Computed values

Within a collision-limit estimate on ωB97M-V//PBE0-D3(BJ), the gas-phase reaction InMe3(NH3) → InMe3 + NH3 (remark: not checked against measurements) is found to have a log₁₀ of the upper-bound high-pressure-limit rate coefficient in s⁻¹ at 200 °C of 10.1, a log₁₀ of the upper-bound high-pressure-limit rate coefficient in s⁻¹ at 300 °C of 11.3 and a log₁₀ of the upper-bound high-pressure-limit rate coefficient in s⁻¹ at 400 °C of 12.1. Within HSE06 on r2SCAN geometries, an O atom (bonded to 1 In and 2 Ga; 2.99 Å from the defect) at an O vacancy (charge 0; the missing O was bonded to 1 In and 2 Ga; nearest metals In at 1.6 Å, Ga at 1.6 Å, Ga at 2.5 Å, Ga at 3.3 Å and Ga at 3.6 Å) in low-density a-InGaZnO₄ (ρ = 4.75 g/cm³) (remark: such values missed their lab check; a learned potential made the glass; includes a lasting rearrangement of the glass; the sign means little, as η is near 1) is found to have a nuclear quadrupole coupling constant C_Q of ¹⁷O of 5.39 MHz.